Simulation summary

Calculations on Cr4Sn (I4/m) with HSEsol+SOC yield a density of states within about 0.2 eV of the Fermi energy of 0.326 states/eV per atom.
Calculations on Ru4Pd4Ni (I4/mmm) (+2% uniaxial strain along [001]) with r²SCAN+rVV10 yield a density of states within about 0.2 eV of the Fermi energy of 1.448 states/eV per atom.
With AM05, we obtain for Cd₂WVN₄ (P-6m2) (in the Cd₂WMoN₄ lattice) a density of states within about 0.2 eV of the Fermi energy of 0.334 states/eV per atom, a DOS spin polarization near E_F of -47.36 % and a highest spin moment of any atom of 0.422 Bohr magnetons.
With rSCAN, we obtain for HfTe (P4/nmm) (+2.4% (001) biaxial strain) a density of states within about 0.2 eV of the Fermi energy of 0.550 states/eV per atom and a ⟨v_F⟩ of 3.248 10⁵ m/s.
With optB88-vdW, we obtain for La₂FeIr₄Ge₃ (P-4m2) (remark: not the ground state) a density of states within about 0.2 eV of the Fermi energy of 0.595 states/eV per atom, a DOS spin polarization near E_F of -17.72 % and a highest spin moment of any atom of 2.494 Bohr magnetons.
Calculations on TaPt₂S₃Se₃ (P3m1) with vdW-DF3-opt1 yield a density of states within about 0.2 eV of the Fermi energy of 0.262 states/eV per atom.
Calculations on FePt₃Ni₄ (Immm) with PBEsol+SOC yield a density of states within about 0.2 eV of the Fermi energy of 1.174 states/eV per atom, a highest spin moment of any atom of 3.032 Bohr magnetons and a largest magnitude of the atomic orbital moment μ_L of 0.089 Bohr magnetons.
Calculations on NbC₂ (P6/mmm) (in the NbB₂ lattice) with HSEsol yield a density of states within about 0.2 eV of the Fermi energy of 0.421 states/eV per atom and a ⟨v_F⟩ of 9.001 10⁵ m/s.
With TPSS, we obtain for Pb2SnZnTe4 (P4/mmm) (at 2 GPa) a density of states within about 0.2 eV of the Fermi energy of 0.208 states/eV per atom.
With PBEsol, we obtain for NaUO₄ (R-3m) a density of states within about 0.2 eV of the Fermi energy of 0.393 states/eV per atom.
Calculations on HfPt₃Zn₂ (P4/mmm) with r2SCAN (remark: doubtful: it relaxed to a cell whose proportions differ from the given one's by over 8%) yield a density of states within about 0.2 eV of the Fermi energy of 0.461 states/eV per atom.
With r²SCAN+SOC, we obtain for Nb₂NiBi (P2₁/m) a density of states within about 0.2 eV of the Fermi energy of 0.823 states/eV per atom.
Calculations on Ta2Co (I4/mcm) (-1.5% uniaxial strain along [110]) with r2SCAN (remark: doubtful: the average over energy may be far from the value at the Fermi level itself, and can even change the other way) yield a density of states within about 0.2 eV of the Fermi energy of 0.827 states/eV per atom.
With LDA, we obtain for Co₅Pt₄Ni (Pmmm) a density of states within about 0.2 eV of the Fermi energy of 1.167 states/eV per atom, a DOS spin polarization near E_F of -56.61 %, a G_VRH of 131.8 GPa, a Young's modulus (Voigt–Reuss–Hill average) of 340.4 GPa, a highest spin moment of any atom of 1.740 Bohr magnetons and a magnetocrystalline anisotropy energy (positive for an easy axis) of -0.036 meV atom⁻¹.
With r2SCAN, we obtain for L10 AuCu (P4/mmm) a density of states within about 0.2 eV of the Fermi energy of 0.284 states/eV per atom and a ⟨v_F⟩ of 9.890 10⁵ m/s.
Calculations on NiAs-type NbS (under 2.5 GPa pressure) with MS2 yield a density of states within about 0.2 eV of the Fermi energy of 0.663 states/eV per atom and a ⟨v_F⟩ of 5.454 10⁵ m/s.